one-shot HSE06 on r²SCAN+rVV10 orbitals and geometries run on freestanding (010)-oriented monoclinic ZrO₂ (P21/c) thin film with a thickness of 6 cation layers, unpassivated (remark: not checked against measurements; the k-mesh can miss a band edge) finished: electron affinity (from the bulk band edge, mean of both faces) = 3.50 eV
r²SCAN+rVV10 run on antipolar o-HfO₂ (211) film (Pbca, freestanding, 5 cation layers thick), indices based on a 10.0 × 5.2 × 5.0 Å unit cell, bare surfaces (remark: not checked against measurements; the k-mesh can miss a band edge) finished: electron affinity (from the bulk band edge, mean of both faces) = 2.74 eV
one-shot HSE06 on r²SCAN+rVV10 orbitals and geometries run on t-Hf₀.₅Zr₀.₅O₂ (101) slab in vacuum (P42/nmc, 5 cation layers), planes indexed in a 3.6 × 3.6 × 5.2 Å lattice, alternating hafnium and zirconium planes, 2 F replacing oxygen at each of 2 site(s) per 45 Å² per face (remark: not checked against measurements; the k-mesh can miss a band edge) finished: electron affinity (from the bulk band edge, face with the higher vacuum level) = 3.85 eV, electron affinity (from the bulk band edge, face with the lower vacuum level) = 3.82 eV